complex of one arsenic vacancy and 2 fluorine atoms near the interface of Al2O3 on the cation-terminated In0.5Ga0.5As(001) surface, In0.5Ga0.5As side, 2.0 Å from interface 1, i.e. the upper (001) face of In0.5Ga0.5As with cation termination meeting Al2O3
functional: HISS
remark: one site in one model; a metastable level in HSE06; the same calculation in HSE06 missed its lab check
thermodynamic charge-state transition energy (0/-1) from the valence band top of In0.5Ga0.5As: 0.67 eV